Ge2SbGaTe5 (P3m1), +3% biaxial strain in the (0001) plane, other dimensions held by rev-vdW-DF2 => mean distance to the closest neighbouring atom 2.968 Å, shortest bond length from Te to its first coordination sphere 2.825 Å, maximum distance from Te to its first-shell neighbors 3.226 Å